{"compound": "fluorinated m-ZrO2(-111) with 18.0 F/nm²", "system": "reaction Zr* + 4 F* + NH3(g) → Zr vacancy + ZrF4(NH3)(g) at a top Zr atom (originally bonded to 6 F; already out on the surface, 6.4 Å from its lattice site), on a reconstructed surface, cell area 1.33 nm²", "method": "ωB97M-V//r2SCAN+rVV10", "remark": "not checked against measurements; the surface has many rebuilt forms, and lower ones may exist; the surface is metastable, as it has a lower form", "overall reaction energy per atom removed [eV]": 1.49}